First-principles data

Task: estimate the DD-RSH-CAM with spin-orbit coupling result for Cu3PSe2S2 (space group C2, No. 5).
Answer: computed energy gap 1.7 eV